Formula	Space group	Functional	Result
triclinic Bi$_6$Te$_{16}$Zr$_9$	P-1, #2	r2SCAN+rVV10	density ρ 6.83 g/cc; energy relative to competing phases 30 meV per atom; cohesive energy 4.35 eV atom⁻¹; density of states at the Fermi level 0.30 per eV per atom
trigonal AlGeTe	P-3m1, #164	r2SCAN+D4	density ρ 4.43 g/cc; energy relative to competing phases 22 meV per atom
Hg2(HF)(OH)2F2	P21	r2SCAN+rVV10	density ρ 7.00 g/cc; energy relative to competing phases 20 meV per atom; cohesive energy 2.95 eV atom⁻¹
orthorhombic Nd$_2$O$_4$Sr	Pnma, #62	r2SCAN	density ρ 6.56 g/cc; energy relative to competing phases 26 meV per atom
tetragonal Co$_2$CuTe	P4mm, #99	r2SCAN	density ρ 7.54 g/cc; energy relative to competing phases 144 meV per atom; cohesive energy 3.83 eV atom⁻¹; density of states at the Fermi level 0.60 per eV per atom
orthorhombic Os$_2$P$_2$Th	Pnma, #62	r2SCAN+rVV10	density ρ 13.60 g/cc; energy relative to competing phases -23 meV per atom; cohesive energy 7.04 eV atom⁻¹
orthorhombic Al$_4$GaP$_5$	Cmc2$_1$, #36	r2SCAN	density ρ 2.69 g/cc; energy relative to competing phases 8 meV per atom; cohesive energy 4.11 eV atom⁻¹
tetragonal H$_4$S$_2$Sc$_2$Zr$_3$	I4/mmm, #139	r2SCAN	density ρ 4.68 g/cc; energy relative to competing phases 103 meV per atom; cohesive energy 4.69 eV atom⁻¹; density of states at the Fermi level 0.54 per eV per atom
orthorhombic Cu$_5$Pt$_{27}$	Cmmm, #65	r2SCAN	density ρ 19.62 g/cc; energy relative to competing phases 3 meV per atom; cohesive energy 5.50 eV atom⁻¹; density of states at the Fermi level 1.15 per eV per atom
cubic Al$_2$Ge$_3$Ni$_6$Zn$_3$	Ia-3, #206	r2SCAN	density ρ 7.56 g/cc; energy relative to competing phases 21 meV per atom; cohesive energy 4.00 eV atom⁻¹; density of states at the Fermi level 0.39 per eV per atom
rhombohedral B$_8$In$_6$MgO$_{24}$Ti	R-3, #148	r2SCAN	density ρ 5.02 g/cc; energy relative to competing phases 22 meV per atom; cohesive energy 5.89 eV atom⁻¹
trigonal NiPt$_2$	P-3m1, #164	r2SCAN	density ρ 17.59 g/cc; energy relative to competing phases -19 meV per atom; cohesive energy 5.47 eV atom⁻¹; density of states at the Fermi level 0.49 per eV per atom